At the r2SCAN+rVV10 level, Be4TeSe3 [Pmn21] shows an energy of formation of -0.79 eV/atom.
At the r2SCAN level, Ta6Au7C4 [R-3m, No. 166] shows an energy of formation of -0.40 eV/atom.
According to r2SCAN, PbBe4TiO7 [P63mc, No. 186] has an energy of formation of -2.79 eV/atom.
At the r2SCAN level, CdPoO3 [R3c, No. 161] shows an energy of formation of -1.15 eV/atom.
At the r2SCAN level, ordered K0.5Na0.5PdP2 [P-1, No. 2] shows an energy of formation of -0.47 eV/atom.
According to r2SCAN, ErLuNi [Pnma, No. 62] has an energy of formation of -0.32 eV/atom.
According to B3LYP, Sr15LuCu31PdO32 [Pm, No. 6] has an energy of formation of -1.64 eV/atom.
According to r2SCAN, ordered ScTe0.75Se0.25 [Cmmm, No. 65] has an energy of formation of -1.40 eV/atom.
At the r2SCAN+rVV10 level, La5RhTe4 [P63/mmc, No. 194] shows an energy of formation of -1.53 eV/atom.
According to r2SCAN+D4, NbOCl2 [C2, No. 5] has an energy of formation of -2.12 eV/atom. In experiments on it, the formation enthalpy is -185 kcal/mol (298 K).
According to r2SCAN, Ba2PdO2N [Immm, No. 71] has an energy of formation of -1.56 eV/atom.
According to r2SCAN+rVV10, Cu2BeSiTe4 [I-42m, No. 121] has an energy of formation of -0.17 eV/atom.
At the PBEsol level, Pd2IrO6 [P42/mnm, No. 136] shows an energy of formation of -0.59 eV/atom.
At the BEEF-vdW level, TiCoGa5 [P4/mmm, No. 123] shows an energy of formation of -0.28 eV/atom.
At the r2SCAN level, Cu18MnIn9Ga7HfO36 [P3m1, No. 156] shows an energy of formation of -1.43 eV/atom.
At the r2SCAN level, Mn3WO6 [R-3] shows an energy of formation of -2.12 eV/atom.
At the PBEsol level, Tc9Al8Ge10 [I4mm, No. 107] shows an energy of formation of -0.44 eV/atom.
According to r2SCAN, Fe3(BO3)2 [Pnnm] has an energy of formation of -1.86 eV/atom.
According to r2SCAN+rVV10, hcp Cd [P63/mmc] has an energy of formation of 0.00 eV/atom. When Cd (α) is measured, the formation enthalpy is -0.14 kcal/mol.
At the r2SCAN level, Sr2Ta2O7 [Cmc21, No. 36] shows an energy of formation of -3.33 eV/atom.
According to PBEsol, C15 HfW2 has an energy of formation of -0.15 eV/atom.
At the r2SCAN level, RuTeSe [Pbca] shows an energy of formation of -0.42 eV/atom.
According to r2SCAN+rVV10, Ra4Pt2Se [R-3m, No. 166] has an energy of formation of -1.04 eV/atom.
According to PBEsol, Mo7Tc2Pb [Cmcm, No. 63] has an energy of formation of 0.07 eV/atom.
According to r2SCAN+rVV10, Na2CdTe2 [Ibam, No. 72] has an energy of formation of -0.86 eV/atom.
At the r2SCAN level, Be5Ge2Si3N10 [P21] shows an energy of formation of -1.14 eV/atom.
According to r2SCAN, RaTi4O3N3 [I4/mmm, No. 139] has an energy of formation of -2.51 eV/atom.
According to r2SCAN, ReRh [Pnma, No. 62] has an energy of formation of -0.20 eV/atom.
At the r2SCAN+rVV10 level, NaHf4N5 [R-3m, No. 166] shows an energy of formation of -1.81 eV/atom.
At the r2SCAN level, Mo2Au2CO2 [R-3m] shows an energy of formation of -0.86 eV/atom.
According to r2SCAN, Ta2WO8 [Cmmm, No. 65] has an energy of formation of -2.79 eV/atom.
At the PBE0 level, ScGa3O6 [Pna21] shows an energy of formation of -2.40 eV/atom.